Calculated properties

RPBE at r²SCAN's lattice gives hydrogen in an interstitial position neighboring phosphorus at the carbon position (H_i–P_C) in 4H-silicon carbide (4H polytype, charge 0, Cs symmetry, local vibrational mode: the 2nd highest of 3) a harmonic vibrational frequency of 1426 cm^-1.

r²SCAN+rVV10 predicts that the band of the O-H stretch of OH bonded to Hf (the 3rd highest in wavenumber of 3 such; one mode per cell) at the reacting site before the step Hf-O-H* + SiCl4 → Hf-O-SiCl3* + HCl (earlier: HfCl4 binds at O-H and loses Cl as HCl, then H2O replaces the grafted group's Cl with OH, releasing HCl (three times)) on α-cristobalite SiO2(101) with 4.9 single silanols per nm² (1.6 nm² cell) (remark: such values missed their lab check in r2SCAN+rVV10) has a harmonic frequency of 3807 cm^-1, an anharmonic frequency (Morse estimate) of 3623 cm^-1 and a harmonic frequency with H replaced by D of 2771 cm^-1.

ωB97X-D3(BJ) predicts that gaseous RhOBr⁻ (quartet, anion of: bromooxorhodium) has an ω_1 (harmonic, 4 modes in ascending order) of 107 cm^-1, an ω_2 (harmonic, 4 modes in ascending order) of 108 cm^-1, an ω_3 (harmonic, 4 modes in ascending order) of 210 cm^-1 and an ω_4 (harmonic, 4 modes in ascending order) of 854 cm^-1.

rev-vdW-DF2 predicts that the band of the bend of OH bonded to two Al (the highest in wavenumber of 3 such; one mode per cell) at the reacting site before the step O-H* + SiMe2(NMe2)2 → O-SiMe2(NMe2)* + HNMe2 on hydroxylated α-Al2O3(0001), with 15.3 bridging OH per nm² (1.4 nm² cell) (remark: such values missed their lab check in r2SCAN+rVV10) has a harmonic frequency of 914 cm^-1.

RPBE at r²SCAN's lattice gives silicon at the zirconium position neighboring carbon at the oxygen position (Si_Zr–C_O) in baddeleyite (zirconia) (charge +4, at a 3-fold site of O, C1 symmetry, local vibrational mode: the 3rd highest of 3) (remark: its lab check passed, but had no case like this) a harmonic vibrational frequency of 848 cm^-1.

r2SCAN predicts that hydrogen in an interstitial position (H_i) in tetragonal germanium dioxide (charge +1, Cs symmetry, local vibrational mode: the 2nd highest of 4, a bend or wag of H across its bond to O) has a harmonic vibrational frequency of 1270 cm^-1, a harmonic vibrational frequency of the deuterated defect (H → D) of 923 cm^-1 and a harmonic LVM frequency with one ¹⁶O located 0.99 Å from the defect H replaced by ¹⁸O of 1268 cm^-1.

PBEsol predicts that the band of the antisymmetric C-H stretch of CH2 bonded to C and S (mixed with the antisymmetric C-H stretch of CH3 bonded to C; one mode per cell) at the reacting site after the step EtSH → SEt* + H* (EtSH dissociates at a bond to H) on pristine Ru(0001) (lateral cell size 1.0 nm²) (remark: such values missed their lab check in r2SCAN+rVV10; the product may have lower forms) has a harmonic frequency of 3040 cm^-1.

rev-vdW-DF2 gives the band of the wag of GeH2 bonded to Ge and Si (one mode per cell) at the reacting site after the step Ge2H6(g) → Ge2H5* + H* (at neighbouring atoms of two dimers in one row (bare Si and bare Si)) on clean, 2×1-reconstructed (001) face of silicon (lateral cell size 2.4 nm²) (remark: the product may have lower forms) a harmonic frequency of 571 cm^-1.

PBEsol predicts that the band of the symmetric N-H stretch of hydrogen-bonded NH2 bonded to Si (the higher in wavenumber of 2 such; 2 modes per cell) at the reacting site after the step N-MoF5* + NH3 → N-MoF4(NH2)* + HF (earlier: MoF6 binds at N-H and loses F as HF; one surface proton had also moved) on β-Si3N4(0001) (NH2: 6.0 nm⁻², NH: 6.0 nm⁻²) (lateral cell size 1.5 nm²) (remark: such values missed their lab check in r2SCAN+rVV10; the product may have lower forms) has a mean harmonic wavenumber weighted by IR intensity of 3414 cm^-1.

ωB97X-D3(BJ) gives gaseous RhOCl (name: chlorooxorhodium) an ω_1 (harmonic, 3 modes in ascending order) of 120 cm^-1, an ω_2 (harmonic, 3 modes in ascending order) of 393 cm^-1 and an ω_3 (harmonic, 3 modes in ascending order) of 1016 cm^-1.

ωB97X-D3(BJ) predicts that gaseous AlOCl (name: chlorooxoaluminium) has an ω_1 (harmonic, 4 modes in ascending order) of 188 cm^-1, an ω_2 (harmonic, 4 modes in ascending order) of 189 cm^-1, an ω_3 (harmonic, 4 modes in ascending order) of 505 cm^-1 and an ω_4 (harmonic, 4 modes in ascending order) of 1153 cm^-1.

r2SCAN predicts that hydrogen in an interstitial position neighboring beryllium at the gallium position (H_i–Be_Ga) in beta-gallium oxide (charge 0, at a 4-fold site of Ga, Cs symmetry, local vibrational mode: the 3rd highest of 3) (remark: its lab check passed, but had no case like this; may lie within the host's longitudinal optical band) has a harmonic vibrational frequency of 857 cm^-1.

ωB97X-D3(BJ) predicts that gaseous SiClBrI⁻ (singlet, anion of: bromochloroiodosilyl radical) has an ω_1 (harmonic, 6 modes in ascending order) of 85 cm^-1, an ω_2 (harmonic, 6 modes in ascending order) of 111 cm^-1, an ω_3 (harmonic, 6 modes in ascending order) of 155 cm^-1, an ω_4 (harmonic, 6 modes in ascending order) of 302 cm^-1, an ω_5 (harmonic, 6 modes in ascending order) of 344 cm^-1 and an ω_6 (harmonic, 6 modes in ascending order) of 430 cm^-1.

ωB97X-D3(BJ) predicts that gaseous PdH2⁺ (doublet, rearranged, cation of: palladium dihydride) has an ω_1 (harmonic, 3 modes in ascending order) of 1167 cm^-1, an ω_2 (harmonic, 3 modes in ascending order) of 1302 cm^-1 and an ω_3 (harmonic, 3 modes in ascending order) of 3789 cm^-1.

HSE06 at r²SCAN's lattice gives hydrogen in an interstitial position (H_i) in ordered Hf0.5Zr0.5O2 in Pc (polar orthorhombic phase, Hf and Zr in alternate (001) planes, charge -1, C1 symmetry, local vibrational mode: the 3rd highest of 3) a harmonic vibrational frequency (96-site supercell, single k-point) of 1114 cm^-1.

HSE06 at r²SCAN's lattice gives hydrogen in an interstitial position neighboring silicon at the gallium position (H_i–Si_Ga) in zinc-blende gallium arsenide (charge 0, C3v symmetry, local vibrational mode: the 3rd highest of 3, 2-fold degenerate) a harmonic vibrational frequency (64-site supercell, single k-point) of 405 cm^-1.